Computed values

Task: estimate the r²SCAN result for an O atom (bonded to 1 In, 1 Ga and 1 Zn; 3.66 Å from the defect) (the higher in shift of 2 such) at interstitial H (charge +1; as a hydroxyl; nearest metals Ga at 2.5 Å, Zn at 2.5 Å, Zn at 2.7 Å, Ga at 2.7 Å and Ga at 2.8 Å) in amorphous InGaZnO4 (remark: not checked against measurements; a learned potential made the glass; includes a lasting rearrangement of the glass; without the cell's charged background, about 0.2 eV higher per unit of positive charge; with the core hole its sign may differ).
Answer: initial-state O 1s binding-energy shift (relative to its element's mean in the defect-free film) 0.01 eV and initial-state O 1s binding-energy shift (relative to the same atom without the defect) 0.15 eV

Q: What does r²SCAN give for an O atom (bonded to 2 In and 1 Ga; 2.88 Å from the defect) at interstitial H (charge -1; as H on metal; nearest metals In at 1.8 Å, Ga at 2.7 Å, In at 2.8 Å, Ga at 2.9 Å and Ga at 3.1 Å) in amorphous InGaO_x (In/Ga = 1/1) (remark: not checked against measurements; a learned potential made the glass; usually not the lowest form at this charge; without the cell's charged background, about 0.2 eV higher per unit of positive charge; with the core hole its sign may differ)?
A: The initial-state O 1s binding-energy shift (relative to its element's mean in the defect-free film) is -0.23 eV and the initial-state O 1s binding-energy shift (relative to the same atom without the defect) is -0.13 eV.

Task: estimate the r²SCAN result for an O atom (bonded to 1 Ga and 2 Zn; 3.16 Å from the defect) at an O vacancy (charge +2; the missing O was bonded to 1 In and 2 Zn; nearest metals In at 2.3 Å, Zn at 2.6 Å, Zn at 2.9 Å, Zn at 2.9 Å and Zn at 3.1 Å) in amorphous phase of In-Ga-Zn-O with 1:3:6 cation stoichiometry (remark: not checked against measurements; a learned potential made the glass; without the cell's charged background, about 0.2 eV higher per unit of positive charge; with the core hole its sign may differ).
Answer: initial-state O 1s binding-energy shift (relative to its element's mean in the defect-free film) -0.14 eV and initial-state O 1s binding-energy shift (relative to the same atom without the defect) 0.12 eV

Task: estimate the r²SCAN result for an O atom (neighbours In at 2.08 Å (which has 5 O), In at 2.19 Å (5 O), In at 2.21 Å (5 O), In at 2.27 Å (5 O)) in amorphous phase of In-Ga-Zn-O with 10:1:1 cation stoichiometry (undefected host, quenched structure no. 1) (remark: not checked against measurements; a learned potential made the glass).
Answer: initial-state O 1s binding-energy shift (relative to its element's mean in the defect-free film) 0.21 eV

Task: estimate the r²SCAN result for an O atom (bonded to 2 In and 2 Ga; 3.57 Å from the defect) at interstitial H (charge -1; as a hydroxyl; nearest metals In at 2.6 Å, In at 2.8 Å, Ga at 2.9 Å, Ga at 3.0 Å and Ga at 3.4 Å) in amorphous InGaO_x (In/Ga = 1/2) (remark: not checked against measurements; a learned potential made the glass; metals trap two of the electrons, and in HSE06 such forms are almost never as stable as charge +1; without the cell's charged background, about 0.2 eV higher per unit of positive charge; with the core hole its sign may differ).
Answer: initial-state O 1s binding-energy shift (relative to its element's mean in the defect-free film) 0.51 eV and initial-state O 1s binding-energy shift (relative to the same atom without the defect) 0.31 eV

Task: estimate the r²SCAN result for an O atom (bonded to 3 In; 2.98 Å from the defect) at interstitial H (charge -1; as a hydroxyl; nearest metals In at 2.5 Å, In at 2.5 Å, In at 2.8 Å, In at 3.0 Å and In at 3.1 Å) in amorphous InGaO_x (In/Ga = 3/1) (remark: not checked against measurements; a learned potential made the glass; it may ionize in a larger cell; metals trap two of the electrons, and in HSE06 such forms are almost never as stable as charge +1; includes a lasting rearrangement of the glass; without the cell's charged background, about 0.2 eV higher per unit of positive charge; with the core hole its sign may differ).
Answer: initial-state O 1s binding-energy shift (relative to its element's mean in the defect-free film) -0.49 eV and initial-state O 1s binding-energy shift (relative to the same atom without the defect) 0.04 eV

Q: What does r²SCAN give for an O atom (bonded to 2 Ga and 1 Zn; 3.97 Å from the defect) at interstitial H (charge -1; as H on metal; nearest metals Zn at 1.6 Å, Zn at 1.7 Å, Zn at 2.4 Å, Zn at 2.8 Å and Ga at 3.5 Å) in amorphous GaZnO_x (Ga/Zn = 2/1) (remark: not checked against measurements; a learned potential made the glass; usually not the lowest form at this charge; includes a lasting rearrangement of the glass; without the cell's charged background, about 0.2 eV higher per unit of positive charge; with the core hole its sign may differ)?
A: The initial-state O 1s binding-energy shift (relative to its element's mean in the defect-free film) is -0.45 eV and the initial-state O 1s binding-energy shift (relative to the same atom without the defect) is 0.02 eV.

Task: estimate the r²SCAN result for an O atom (bonded to 2 In, 1 Ga and 1 Zn; 3.33 Å from the defect) at an O vacancy holding one H (charge -1; as H on metal; the missing O was bonded to 3 In and 1 Zn; nearest metals Ga at 1.6 Å, In at 1.7 Å, In at 2.4 Å, Zn at 3.0 Å and In at 3.6 Å) in amorphous In-Ga-Zn oxide (In:Ga:Zn = 2:1:1) (remark: not checked against measurements; a learned potential made the glass; metals trap two of the electrons, and in HSE06 such forms are almost never as stable as charge +1; without the cell's charged background, about 0.2 eV higher per unit of positive charge; with the core hole its sign may differ).
Answer: initial-state O 1s binding-energy shift (relative to its element's mean in the defect-free film) 0.83 eV and initial-state O 1s binding-energy shift (relative to the same atom without the defect) 0.24 eV